chalcopyrite AgGaTe₂ (103) covered by trigonal MgO₂H₂ (0001) | r²SCAN+rVV10 | work of interfacial separation 0.18 J/m2 | shortest film–substrate distance 2.63 Å | potential step due to the interface dipole -0.29 eV
Y/CdZnTe₂ (110) interface | DFT (r2SCAN) | interfacial energy per unit area (γ_int) -1.81 J/m2